Calculations on ZrTiCr2SnGe(010) [Pmc2_1] with r2SCAN meta-GGA yield a surface energy of 1.64 J/m².